* orthorhombic Cu3Mn in Pmmm, No. 47, (001) plane strained biaxially by -3%: DFT-PBEsol DOS within ~0.4 eV of EF 0.637 states/eV per atom, maximum site-projected spin moment 3.108 Bohr magnetons, average in-plane normal stress (+ tensile, − compressive) -8.058 GPa